Computed values

crystal, space group, functional, remark, energy of mixing from CsCaCl3 and CsCaBr3 in the P4/mbm structure [meV/atom]
Cs2Ca2Br5Cl, Amm2, optB88-vdW, doubtful: it includes the strain energy of another functional's geometry, -0.098
CsCaBr2Cl, "Cmmm, no. 65", HSE06, doubtful: it includes the strain energy of another functional's geometry, 1.583